DFT results

Task: estimate the r²SCAN result for monoclinic Sc₄Ir₂CuAgAl₈ (Cm).
Answer: atomic volume 17.1 Å³/atom

Q: What does MACE-MPA-0 (machine-learned potential) give for rhombohedral Mn₂Fe₂Co (R-3m)?
A: The atomic volume is 11.2 Å³/atom.